With r2SCAN+rVV10, we obtain for a free-standing ZrO₂ slab (parent phase: polar orthorhombic Pca21, orientation: (100), cation layers: 6) (spontaneous polarization along c, 1×2 cell, bare surfaces, co-doped with 1 La (on Zr) and 1 F (on O) per 51 Å², dopants in the outermost cation plane) (remark: this method missed its lab check; the doped film is only metastable) an E_seg(La) relative to mid-slab sites (negative if the segregated site is preferred) of -2.095 eV per La.